4H-SiC, K dopant on a C site, on the 2b site with 4 Si neighbours at a mean 1.88 Å by DFT (r2SCAN) (remark: a lower state may be missing; the spin is unsure) => unpaired-spin count for q = +5 0.0, unpaired-spin count for q = +4 1, unpaired-spin count for q = +2 1, unpaired-spin count for q = +1 2, unpaired-spin count for q = -1 2, local magnetic moment on the K atom in charge state +4, within its PAW sphere 0.04 μB